Computed values

According to r2SCAN, an N dangling bond (backed by two Si) with added F near the interface of Si4O5N2 on Si(001) (4.5 Å into the amorphous Si4O5N2 from interface 2) (remark: one site in one model; the site was built around H, so may be tight; a lower structure may be missing; not checked against measurements) has a binding energy (positive if bound) relative to interstitial F 4.7 Å into the amorphous Si4O5N2 (Fermi level at the VBM of Si) of -1.28 eV, a binding energy (positive if bound) relative to interstitial F 4.7 Å into the amorphous Si4O5N2 (Fermi level at mid-gap of Si) of -2.04 eV and a binding energy (positive if bound) relative to interstitial F 4.7 Å into the amorphous Si4O5N2 (Fermi level at the CBM of Si) of -2.80 eV.